Sc$_{2}$Ni$_{5}$Cu$_{5}$ (space group Pmmm, no. 47) by LDA -> density of states within about 0.4 eV of the Fermi level 0.718 states/eV per atom
Ti$_{12}$ZnGa$_{3}$ (space group P4/mmm, no. 123), neutral antisite Zn on the Ti sublattice (Zn$_\text{Ti}$) (site 2 of 5), simulation box of 32 atoms by PBEsol -> density of states within about 0.4 eV of the Fermi level 1.066 states/eV per atom
Fe$_{3}$PdNi$_{4}$ (space group Pmma, no. 51), Co incorporated on the Fe sublattice (Co$_\text{Fe}$) (site 3 of 3), site fraction 1/12 by PBEsol -> density of states within about 0.4 eV of the Fermi level 0.876 states/eV per atom, spin polarisation near the Fermi level -51.58 %, net spin moment of the cell 42.95 μB, largest spin moment on one atom 2.842 μB
TaPd6Cu5 (space group Cmmm) by optB88-vdW -> density of states within about 0.4 eV of the Fermi level 0.356 states/eV per atom
ZrMnGa$_{5}$ (space group P4/mmm, no. 123), Na incorporated on the Zr sublattice (Na$_\text{Zr}$), site fraction 1/4 by r2SCAN -> density of states within about 0.4 eV of the Fermi level 0.389 states/eV per atom, spin polarisation near the Fermi level -17.16 %, net spin moment of the cell 9.864 μB, largest spin moment on one atom 2.905 μB
CdI2-type hafnium(IV) telluride, Na incorporated on the Hf sublattice (Na$_\text{Hf}$), site fraction 1/9 by rVV10 -> density of states within about 0.4 eV of the Fermi level 0.357 states/eV per atom
HfTa$_{2}$Nb$_{3}$N$_{6}$ (space group P$\bar{6}$m2, no. 187), O incorporated on the N sublattice (O$_\text{N}$) (next to 6 Nb), site fraction 1/24 by HISS -> density of states within about 0.4 eV of the Fermi level 0.136 states/eV per atom
Ir$_{2}$Ni (space group I4/mmm, no. 139), Au incorporated on the Ni sublattice (Au$_\text{Ni}$), site fraction 1/9 by AM05 -> density of states within about 0.4 eV of the Fermi level 1.288 states/eV per atom
Hf$_{2}$Nb$_{2}$Ta$_{3}$TiC$_{8}$ (space group P1, no. 1) by r2SCAN -> density of states within about 0.4 eV of the Fermi level 0.291 states/eV per atom, energy of mixing from HfNbTi2C4 and HfNbTa2C4 in the C2/m structure -12.74 meV/atom
Zr$_{3}$NbSi$_{4}$C$_{8}$ (space group Pm, no. 6), neutral Si monovacancy (V$_\text{Si}$) (site 4 of 4), simulation box of 32 atoms by OFR2 (remark: doubtful: the average over energy may be far from the value at the Fermi level itself, and can even change the other way) -> density of states within about 0.4 eV of the Fermi level 0.213 states/eV per atom
In$_{3}$BiTe$_{4}$ (space group I4/mmm, no. 139), neutral antisite In on the Te sublattice (In$_\text{Te}$) (next to 2 Bi and 4 In), simulation box of 32 atoms by HSE06 -> density of states within about 0.4 eV of the Fermi level 0.361 states/eV per atom
ZrTi4Fe5 (space group P4/mmm), neutral Zr vacancy, 40-atom cell by r2SCAN -> density of states within about 0.4 eV of the Fermi level 0.387 states/eV per atom